When SiHCl2 adsorbed on Ni-terminated δ-Ni2Si(100) (axes b < a < c) precovered with 5.7 CO per nm² (1.05 nm² cell) is calculated with rev-vdW-DF2 (remark: the layer rearranges into a higher form than its reference, and a lower one may exist), the shortest Si–Ni bond length between adsorbate and surface is 2.23 Å, the shortest Cl–Ni bond length between adsorbate and surface is 2.28 Å, the maximum Cl–Si bond distance in the adsorbate is 2.21 Å and the Si–H bond distance in the adsorbate is 1.49 Å.